With HSE, we obtain for interstitial H near the interface of pseudomorphic Ge on Si(001) (0.0 Å into the Si from interface 1, bonded to 1 Ge + 1 Si at charge +1, bonded to 1 Si at charge -1) (remark: one site in one model; a metastable level; this method missed its lab check) an ε(+1/0) − E_VBM, Ge of 0.13 eV, an E_CBM(Ge) − ε(+1/0) of 0.31 eV, an ε(+1/0) − E_VBM, Si of 1.09 eV and an E_CBM(Si) − ε(+1/0) of 0.03 eV.
With TASK, we obtain for an interstitial H atom near the interface of a SiO2 layer on Ge(001) (5.6 Å into the amorphous SiO2 from interface 2, bonded to 1 O at charge +1, bonded to 1 Si at charge -1) (remark: one site in one model; one charge is only metastable; its depth differs with its charge; the same calculation in HSE06 missed its lab check) an ε(+1/0) − E_VBM, Ge of 1.87 eV.